{"compound": "LaRu₄P₁₂", "space_group": "Im-3", "system": "Ni_Ru defect, substituted fraction x = 1/8", "method": "vdW-DF-C09", "average DOS within approximately ±0.4 eV of the Fermi level [states/eV per atom]": 0.148}
{"compound": "BaCaF2Cl2", "space_group": "P4mm", "system": "S substituting for F, 1 in 8", "method": "BLYP", "net spin magnetic moment per cell [Bohr magnetons]": 0.999, "largest on-site spin moment [Bohr magnetons]": 0.397}
{"compound": "ordered Ta₀.₅Nb₀.₅Al₅", "space_group": "P312", "method": "GGA-PBE", "unit-cell parameter a [Å]": 5.005, "unit-cell parameter c [Å]": 9.030}
{"compound": "MgAl₂H₈", "system": "v_Al× defect in a sheet, periodic cell with 44 atoms", "method": "GGA-PBE", "remark": "doubtful", "valence band maximum below the vacuum level [eV]": 6.00}